crystal & symmetry & functional & result \\
\hline
CoGeSTe & Cm & DFT-r2SCAN & cell volume per atom 19.7 Å^3/atom \\
Pt4SiGe3 & Pm & DFT-PBEsol & E$_{form}$ -0.56 eV/atom \\